Within mBEEF, Sc2H2O2SeS (Pm, #6) is found to have an electron effective mass m* of 2.05 m_e.

NbCrCo (Imma, #74) was studied in HSE (remark: without LO-TO splitting), where its highest phonon wavenumber at q = 0 (without LO–TO splitting) equals 329 1/cm.

Within HISS, LaAuGa (Imm2, #44) is found to have a density of states within about 0.4 eV of the Fermi energy of 0.335 states/eV per atom.

PtCoO2 delafossite (biaxial ε∥ = -1.2%, (0001) plane) was studied in PET-MAD-S 1.6 (machine-learned potential) (remark: without LO-TO splitting), where its highest phonon wavenumber at q = 0 (without LO–TO splitting) equals 719 1/cm. Measurements on unstrained PtCoO2 (delafossite, R-3m) find a highest zone-centre phonon of 728 cm⁻¹ (A1g, highest of Raman-active modes only, Raman scattering).

Within mBEEF, Nb5Ru (P4/mmm, #123) ([100] axis strained by +1.6%, remaining dimensions unchanged) is found to have a density of states within about 0.2 eV of the Fermi energy of 0.763 states/eV per atom, an E(ε) − E(0) of 3.380 meV atom⁻¹ and a tension-positive uniaxial stress of 4.622 GPa.

InAlS2 (C2/c) was studied in GGA-PBEsol, where its bulk elastic modulus equals 24 GPa.

Within MS-B86bl, Cu2In (C2/c, #15) (biaxial ε∥ = -1.2%, (010) plane) is found to have a density of states within about 0.2 eV of the Fermi energy of 0.282 states/eV per atom.

Ag3In2I5 (C2/m) was studied in GGA-PBEsol, where its formation enthalpy equals -0.40 eV/atom.

Within GGA-PBEsol, epsilon-Ag3Sn (Pmmn) (+2% biaxial strain in the (001) plane) (remark: doubtful) is found to have an E(ε) − E(0) of 5.375 meV atom⁻¹.

Cs2PdPt2Se4 (Fmmm) was studied in GGA-PBEsol, where its formation enthalpy equals -0.72 eV/atom.

Within r²SCAN, CaZrN2 (R-3m) (+0.5% biaxial strain in the (0001) plane) is found to have an εzz (z normal to the (0001) plane) of -0.208 %.

Within r²SCAN, ordered SnSe0.5S1.5 (R-3m, #166) (biaxial ε∥ = -1.2%, (0001) plane) (remark: without LO-TO splitting) is found to have a highest phonon wavenumber at q = 0 (without LO–TO splitting) of 315 1/cm.

In3AlP2As2 (R3m, #160) was studied in r²SCAN, where its calculated density equals 4.718 g/cm3, its ⟨dNN⟩ equals 2.513 angstrom, its unit cell dimension a equals 4.171 angstrom, its cell parameter along the c axis equals 40.88 angstrom and its In-site bond length averaged over the 4 nearest neighbours equals 2.580 angstrom.

zinc-blende AlP (biaxial ε∥ = -1%, (110) plane) was studied in HSE06+BSE, where its index of refraction n at a wavelength of 589 nm accounting for electron-hole attraction equals 3.103. Experiment gives unstrained AlP (zincblende, F-43m) a refractive index of 3 (at 500 nm).

reidite (ZrSiO4) (I41/a) (at 10 GPa) was studied in GGA-PBEsol, where its static dielectric constant equals 15.2. Experimentally, ZrSiO4 (phase not stated) at ambient pressure has a static permittivity of 12.6.

Within GGA-PBEsol, TaNi2Cu (P4/mmm) is found to have a volume of 12.5 Å3/atom.